DFT results

compound & system & theory & remark & result \\
\hline
the gas-phase reaction Ru(acac)2 + H2O → Ru(OH)(acac) + Hacac & acac: acetylacetonato & ωB97M-V//PBE0-D3(BJ) & not checked against measurements; a ground state's spin is unsure; a structure keeps a stray imaginary mode & reaction enthalpy at 298 K 157.6 kJ/mol; Gibbs energy of reaction at 298 K and 1 bar 135 kJ/mol; Gibbs energy of reaction at 500 K and 1 bar 118 kJ/mol; Gibbs energy of reaction at 700 K and 1 bar 102 kJ/mol \\
gas-phase reaction AlH(CH3)Cl → AlCl + CH4 & - & optB88-vdW//PBE0-D3(BJ) & not checked against measurements & reaction enthalpy at 298 K 51.0 kJ/mol \\
gas-phase reaction CH3CH(CH3)CH(CH3)CH3 → 2 CH3CHCH3 & - & PBE0-D3(BJ) & not checked against measurements & reaction enthalpy at 298 K 326.2 kJ/mol; reaction entropy at 298 K and 1 bar 217 J/(mol K) \\
gas-phase reaction Hf(CH3)2Cp2 + Si(OH)(NH2)3 → Hf(OSi(NH2)3)(CH3)Cp2 + CH4 & second reactant: a molecular model of a silanol on nitride; surface modeled: silicon nitride & ωB97M-V//ωB97X-D3(BJ) & not checked against measurements & reaction enthalpy at 298 K -192.1 kJ/mol; Gibbs energy of reaction at 100 °C and 1 bar -170.9 kJ/mol; Gibbs energy of reaction at 200 °C and 1 bar -163.9 kJ/mol; Gibbs energy of reaction at 300 °C and 1 bar -156.4 kJ/mol; Gibbs energy of reaction at 400 °C and 1 bar -148.7 kJ/mol \\
the gas-phase reaction AsH2(NMe2) → AsH3 + MeN=CH2 & - & ωB97M(2)//PBE0-D3(BJ) & not checked against measurements & reaction enthalpy at 298 K 64.3 kJ/mol \\
gas-phase reaction CH3C(O)NCH2 → CH3CO + CH2N & - & optB88-vdW//PBE0-D3(BJ) & not checked against measurements & reaction enthalpy at 298 K 295.5 kJ/mol \\
gas-phase reaction Al(dmap)Cl2 → Al(dmap)Cl + Cl & dmap: 1-dimethylamino-2-propoxide & rev-vdW-DF2//PBE0-D3(BJ) & not checked against measurements & reaction enthalpy at 298 K 502.9 kJ/mol \\
the gas-phase ligand exchange SiBr4 + Si2H6 → SiHBr3 + SiH3SiH2Br & - & ωB97M-V//ωB97X-D3(BJ) & not checked against measurements & reaction enthalpy at 298 K -4.8 kJ/mol; Gibbs energy of reaction at 100 °C and 1 bar -16.7 kJ/mol; Gibbs energy of reaction at 200 °C and 1 bar -19.9 kJ/mol; Gibbs energy of reaction at 300 °C and 1 bar -23.1 kJ/mol; Gibbs energy of reaction at 400 °C and 1 bar -26.3 kJ/mol \\
vapor-phase oxidative addition (OA) step RhCl(PF3)2 + Si2H6 → Rh(SiH3)2Cl(PF3)2 & - & r²SCAN-D4//ωB97X-D3(BJ) & the same calculation in ωB97M-V missed its lab check on transition metals' reaction enthalpies; the bond is only partly broken in the product & reaction enthalpy at 298 K -133.4 kJ/mol \\
gas-phase reaction CH3CH2C(O)CHCHCCH → CH2C(O)CHCHCCH + CH3 & - & ωB97M(2)//PBE0-D3(BJ) & not checked against measurements & reaction enthalpy at 298 K 358.6 kJ/mol \\
gas-phase silylation reaction CuCl + Si2H6 → Cu(SiH3) + SiH3Cl & - & ωB97M-V//ωB97X-D3(BJ) & not checked against measurements & reaction enthalpy at 298 K -27.1 kJ/mol; Gibbs energy of reaction at 100 °C and 1 bar -28.9 kJ/mol; Gibbs energy of reaction at 200 °C and 1 bar -29.3 kJ/mol; Gibbs energy of reaction at 300 °C and 1 bar -29.6 kJ/mol; Gibbs energy of reaction at 400 °C and 1 bar -29.8 kJ/mol \\
the gas-phase insertion SnCl4 + SiH2 → Sn(SiH2Cl)Cl3 & - & ωB97M-V//ωB97X-D3(BJ) & - & reaction enthalpy at 298 K -268.5 kJ/mol; Gibbs energy of reaction at 100 °C and 1 bar -217.7 kJ/mol; Gibbs energy of reaction at 200 °C and 1 bar -203.1 kJ/mol; Gibbs energy of reaction at 300 °C and 1 bar -188.5 kJ/mol; Gibbs energy of reaction at 400 °C and 1 bar -173.9 kJ/mol \\
the gas-phase silylation Rh(C2H4)2(acac) + Si2H6 → Rh(C2H4)2(SiH3) + SiH3OC(CH3)(CHC(CH3)(O)) & acac: acetylacetonate & PW6B95-D3(BJ)//ωB97X-D3(BJ) & not checked against measurements & reaction enthalpy at 298 K 22.9 kJ/mol \\
gas-phase reaction SbH2(NEt2) → SbH2(NHEt) + C2H4 & - & ωB97M(2)//PBE0-D3(BJ) & not checked against measurements & reaction enthalpy at 298 K 73.8 kJ/mol \\
gas-phase reaction RhI3 + NH3 → RhI2(NH2) + HI & - & ωB97M(2)//PBE0-D3(BJ) & not checked against measurements; a ground state's spin is unsure & reaction enthalpy at 298 K 93.4 kJ/mol \\
abstraction reaction Nb(CH3)3Cl2 + H → Nb(CH3)3Cl + HCl in the gas phase & - & r²SCAN-D4//ωB97X-D3(BJ) & the same calculation in ωB97M-V missed its lab check on transition metals' reaction enthalpies & reaction enthalpy at 298 K -35.1 kJ/mol \\
gas-phase reaction Zn(iPr)2 + H2O → Zn(iPr)(OH) + C3H8 & - & r²SCAN-D4//PBE0-D3(BJ) & not checked against measurements & reaction enthalpy at 298 K -88.8 kJ/mol \\
vapor-phase oxidative addition (OA) step Co(CO)2(NO) + Si2H6 → Co(SiH3)2(CO)2(NO) & - & ωB97M-V//ωB97X-D3(BJ) & this method missed its lab check on transition metals' reaction enthalpies; spin-contaminated; the path may end in a higher isomer of the product & reaction enthalpy at 298 K -66.6 kJ/mol; Gibbs energy of reaction at 100 °C and 1 bar 1.4 kJ/mol; Gibbs energy of reaction at 200 °C and 1 bar 20.8 kJ/mol; Gibbs energy of reaction at 300 °C and 1 bar 40.4 kJ/mol; Gibbs energy of reaction at 400 °C and 1 bar 59.9 kJ/mol \\
ligand redistribution MoOCl3(g) + Si2H6(g) → MoH(O)Cl2(g) + SiH3SiH2Cl(g) & - & CCSD(T)//ωB97X-D3(BJ) & not checked against measurements & reaction enthalpy at 298 K 0.6 kJ/mol \\
gas-phase reaction Si(nPr)(OMe)3 + NH3 → Si(NH2)(OMe)3 + C3H8 & - & PBE0-D3(BJ) & - & reaction enthalpy at 298 K -62.4 kJ/mol; reaction entropy at 298 K and 1 bar 19 J/(mol K) \\
the gas-phase silylation Ti(N(CH3)2)3Cp + SiH4 → Ti(N(CH3)2)3(SiH3) + CpH & - & r²SCAN-D4//ωB97X-D3(BJ) & not checked against measurements & reaction enthalpy at 298 K 133.9 kJ/mol \\
gas-phase abstraction Rh(cod)Cp + CH3 → Rh(cyclo[CH2CH2CHCHCH2CHCHCH])Cp + CH4 & cod: 1,5-cyclooctadiene & ωB97M-V//ωB97X-D3(BJ) & this method missed its lab check on transition metals' reaction enthalpies & reaction enthalpy at 298 K -67.6 kJ/mol; Gibbs energy of reaction at 100 °C and 1 bar -68.3 kJ/mol; Gibbs energy of reaction at 200 °C and 1 bar -68.4 kJ/mol; Gibbs energy of reaction at 300 °C and 1 bar -68.4 kJ/mol; Gibbs energy of reaction at 400 °C and 1 bar -68.5 kJ/mol \\
the gas-phase reaction Hf(NiPr2)(OMe)3 → Hf(NHiPr)(OMe)3 + propene & - & ωB97M-V//PBE0-D3(BJ) & not checked against measurements & reaction enthalpy at 298 K 69.6 kJ/mol; Gibbs energy of reaction at 298 K and 1 bar 10 kJ/mol; Gibbs energy of reaction at 500 K and 1 bar -31 kJ/mol; Gibbs energy of reaction at 700 K and 1 bar -71 kJ/mol \\
gas-phase reaction HMe-amd → CH3NCCH2 + CH3NH2 & HMe-amd: N,N'-dimethylacetamidine & r²SCAN+rVV10//PBE0-D3(BJ) & not checked against measurements & reaction enthalpy at 298 K 153.1 kJ/mol \\
gas-phase reaction Al(CH3CH(CH3)O)Cl2 → AlCl2 + CH3CH(CH3)O & - & r²SCAN+rVV10//PBE0-D3(BJ) & not checked against measurements & reaction enthalpy at 298 K 449.9 kJ/mol \\
gas-phase reaction Ru(dmpd)2 → Ru(CH3C(CH2)CHC(CH2)CH2) + CH3C(CH2)CH2C(CH2)CH3 & dmpd: 2,4-dimethylpentadienyl & ωB97M(2)//PBE0-D3(BJ) & not checked against measurements; far from the other functionals & reaction enthalpy at 298 K 454.8 kJ/mol \\
the gas-phase abstraction Ir(EtCp)(cod) + OH → Ir(cyclo[CH2CH2CHCHCH2CHCHCH])(EtCp) + H2O & cod: 1,5-cyclooctadiene & r²SCAN-D4//ωB97X-D3(BJ) & the same calculation in ωB97M-V missed its lab check on transition metals' reaction enthalpies & reaction enthalpy at 298 K -118.5 kJ/mol \\
gas-phase reaction AlH2(N(CH3)2) → AlH(N(CH3)2) + H & - & optB88-vdW//PBE0-D3(BJ) & not checked against measurements & reaction enthalpy at 298 K 350.4 kJ/mol \\
gas-phase reaction CH3CHCHCCH → CH3CHCCCH + H & - & PBE0-D3(BJ) & not checked against measurements & reaction enthalpy at 298 K 400.5 kJ/mol; reaction entropy at 298 K and 1 bar 131 J/(mol K) \\
ligand redistribution MoF6(g) + TiCl4(g) → MoClF5(g) + TiCl3F(g) & - & PBE0-D3(BJ)//ωB97X-D3(BJ) & not checked against measurements & reaction enthalpy at 298 K 3.2 kJ/mol \\
addition reaction WO2Cl2 + N2H4 → WO(NH2NH)(OH)Cl2 in the gas phase & - & r²SCAN-D4//ωB97X-D3(BJ) & not checked against measurements & reaction enthalpy at 298 K -67.2 kJ/mol \\
the gas-phase reaction Rh(thd)(CO)2 + H2 → RhH(CO)2 + Hthd & thd: 2,2,6,6-tetramethyl-3,5-heptanedionato & r²SCAN-D4//PBE0-D3(BJ) & not checked against measurements & reaction enthalpy at 298 K 159.8 kJ/mol \\